With r2SCAN, we obtain for the Ca–GaP(110) interface an areal energy density of the interface of -2.66 J m⁻². With r2SCAN+rVV10 with HSE06 band edges, we obtain for I4/mmm WSi2(101) on I-42d ZnGeP2(110) (remark: this method failed a lab check: a barrier's change between two metals on one substrate) an electron barrier height of 0.953 eV and a hole barrier height of 0.915 eV. Calculations on Si$_3$N$_4$(11$\bar{2}$0) (P6$_3$/m)/CuBS$_2$(101) (I$\bar{4}$2d) with r2SCAN+rVV10 yield a work of separation of 1.62 J m⁻², a shortest film–substrate distance of 1.69 angstrom and an interface dipole potential step ΔV of 2.93 eV. Calculations on the InGaAs$_2$(100) (P$\bar{4}$m2) [zincblende (110)]/InAs(110) (F$\bar{4}$3m) heterojunction with r2SCAN+rVV10 with HSE06 band edges yield a valence band lineup (InGaAs$_2$ measured from InAs) of 0.0614 eV and a conduction band lineup (InGaAs$_2$ measured from InAs) of 0.330 eV. With r2SCAN+rVV10 with HSE06 band edges, we obtain for the KBr(110) (Fm$\bar{3}$m)/RbLaO$_2$(0001) (R$\bar{3}$m) heterojunction, lattice match 3 a valence band lineup (KBr measured from RbLaO$_2$) of -3.84 eV and a conduction band lineup (KBr measured from RbLaO$_2$) of -3.07 eV. Calculations on P-3m1 CaI2(0001) on Fm-3m Mg2Si(111) with r2SCAN+rVV10 with HSE06 band edges yield a valence band lineup (CaI$_2$ measured from Mg$_2$Si) of -3.76 eV and a conduction band lineup (CaI$_2$ measured from Mg$_2$Si) of -0.0191 eV. With HSE06 + SOC, we obtain for the junction between Al$_x$Ga$_{1-x}$As (x = 0.3125) and Ge (substrate: GaAs$_{0.625}$P$_{0.375}$(110)) (remark: this method failed a lab check: barrier for electrons) a conduction band lineup (Ge measured from Al$_{0.3125}$Ga$_{0.6875}$As) of -0.317 eV. With r2SCAN+rVV10 with HSE06 band edges, we obtain for RuAl(110) (Pm$\bar{3}$m) on top of RbI(110) (Fm$\bar{3}$m) (remark: this method failed a lab check: a barrier's change between two metals on one substrate) an electron barrier height of 1.40 eV and a hole barrier height of 3.21 eV.